Computed values

With detailed balance with unit sticking on RPBE//rev-vdW-DF2, we obtain for Al(CH3)ClI on aluminum-terminated D0₂₃-structured ZrAl3(110) (remark: the same calculation in rev-vdW-DF2 missed its lab check on binding energies; some starts fell apart, so it may be short-lived) a log10(k_des/s⁻¹) at 200 °C of 6.2, a log10(k_des/s⁻¹) at 300 °C of 8.1 and a log10(k_des/s⁻¹) at 400 °C of 9.4.
With detailed balance with unit sticking on optB88-vdW//rev-vdW-DF2, we obtain for CH3C(O)CHCCH2 adsorbed on the Al/Ru termination of RuAl(110) (remark: the same calculation in rev-vdW-DF2 missed its lab check on binding energies) a log10(k_des/s⁻¹) at 200 °C of -13.6, a log10(k_des/s⁻¹) at 300 °C of -7.8 and a log10(k_des/s⁻¹) at 400 °C of -3.8.
With detailed balance with unit sticking on r2SCAN+rVV10//rev-vdW-DF2, we obtain for N2_ads on rhodium (100) (remark: the same calculation in rev-vdW-DF2 missed its lab check on binding energies) a log10(k_des/s⁻¹) at 200 °C of 7.0, a log10(k_des/s⁻¹) at 300 °C of 8.6 and a log10(k_des/s⁻¹) at 400 °C of 9.8.
Calculations on adsorbed N(CH3)3 on Al-terminated NiAl(100) with detailed balance with unit sticking on rev-vdW-DF2 (remark: this method missed its lab check on binding energies) yield a log10(k_des/s⁻¹) at 200 °C of 5.3, a log10(k_des/s⁻¹) at 300 °C of 7.2 and a log10(k_des/s⁻¹) at 400 °C of 8.6.
With detailed balance with unit sticking on r2SCAN+rVV10//rev-vdW-DF2, we obtain for CO_ads on iridium (100) (remark: the same calculation in rev-vdW-DF2 missed its lab check on binding energies) a log10(k_des/s⁻¹) at 200 °C of -10.0, a log10(k_des/s⁻¹) at 300 °C of -5.6 and a log10(k_des/s⁻¹) at 400 °C of -2.5.
Calculations on Hf(CH3O)(MeCp)2(CH3) adsorbed on Si-terminated HfSi(210) (axes b < c < a) with detailed balance with unit sticking on r2SCAN+rVV10//rev-vdW-DF2 (remark: the same calculation in rev-vdW-DF2 missed its lab check on binding energies) yield a log10(k_des/s⁻¹) at 200 °C of 0.1, a log10(k_des/s⁻¹) at 300 °C of 3.8 and a log10(k_des/s⁻¹) at 400 °C of 6.3.
Calculations on SiF3I adsorbed on the Co/Si termination of CoSi2(110) with detailed balance with unit sticking on optB88-vdW//rev-vdW-DF2 (remark: the same calculation in rev-vdW-DF2 missed its lab check on binding energies) yield a log10(k_des/s⁻¹) at 200 °C of 10.6, a log10(k_des/s⁻¹) at 300 °C of 11.4 and a log10(k_des/s⁻¹) at 400 °C of 12.0.
Calculations on Al(acac)I2 adsorbed on Al/Cu-terminated θ-CuAl2(101) (acac: acetylacetonate) with detailed balance with unit sticking on optB88-vdW//rev-vdW-DF2 (remark: the same calculation in rev-vdW-DF2 missed its lab check on binding energies; some starts fell apart, so it may be short-lived) yield a log10(k_des/s⁻¹) at 200 °C of 6.3, a log10(k_des/s⁻¹) at 300 °C of 8.7 and a log10(k_des/s⁻¹) at 400 °C of 10.3.